DFT results

At the r2SCAN level, the (001) face of platinum silicide (PtSi) (space group Pnma) (MnP-type structure, axes b < a < c, 17.9 Å slab, cut between atomic planes 0.98 Å apart, with Si outermost on both sides, reconstructed in a cell of 5.61 × 7.22 Å, on one of the slab's two faces, for the Pt atom 1.43 Å below the outermost atom) (remark: in r2SCAN the structure is unstable, or nearly so, even before it's strained) shows a net Bader charge of -1.01 e and a d$_{min}$(Pt-Si) of 2.398 Å.

According to r2SCAN, the (110) face of barium titanium oxide (BaTiO$_{3}$) (space group P4mm) (tetragonal perovskite structure, 16.8 Å slab, a cut that shares one atomic plane's atoms between the two sides, with O outermost on both sides, reconstructed in a cell of 6.96 × 6.96 Å at 107°, for the outermost O atom) (remark: in r2SCAN the structure is unstable, or nearly so, even before it's strained; may depend on the slab's thickness) has a net Bader charge of -1.19 e and a d$_{min}$(O-Ti) of 1.76 Å.

According to r2SCAN, the (111) face of zinc telluride (ZnTe) (space group F$\bar{4}$3m) (Zn atom 0.71 Å beneath the outermost atom on one side of a stepped slab, thickness 21.2 Å, in-plane cell 8.65 Å × 8.65 Å, cell angle 60°) (remark: may depend on the slab's thickness) has a net Bader charge of 0.52 e and a d$_{min}$(Zn-Te) of 2.614 Å.

According to r2SCAN, the (111) face of lead(II) selenide (PbSe) (space group Fm$\bar{3}$m) (17.8 Å slab cut with a step profile, in-plane cell lengths 4.37 and 7.57 Å, Se lying 1.32 Å inward of the outermost atom) (remark: may depend on the slab's thickness) has a net Bader charge of -0.88 e and a d$_{min}$(Se-Pb) of 2.874 Å.